DFT results

Compound, Symmetry, System, Functional, Calculated lowest direct band-gap energy E_dir [eV]
(010) orthorhombic Mg4ZnO5 surface, Immm, 8.4 Å slab, HSE06@PBE, 4.496